compound  symmetry  case  theory  remark  N(E) within ~0.2 eV of E_F [states/eV per atom]
ScRhAu2  I4/mmm  (100) surface, 5.8 Å film  r2SCAN  doubtful  0.732